DFT results

When Li2PbNpSe4 (space group P2/m, no. 10) is calculated with HSE06 hybrid DFT, the calculated minimum vertical gap between the valence and conduction bands is 1.21 eV.

When Sr3GeBr2 (space group Immm, no. 71) is calculated with HSE06 hybrid DFT, the calculated minimum vertical gap between the valence and conduction bands is 0.48 eV, the calculated E_gap with SO coupling is 0.46 eV and the calculated minimum direct band gap with spin-orbit coupling is 0.48 eV.